DFT results

Ba1 Ga4 Te7 [Pmn21, no. 31]; r2SCAN+rVV10; G 12 GPa; modulus of elasticity 31 GPa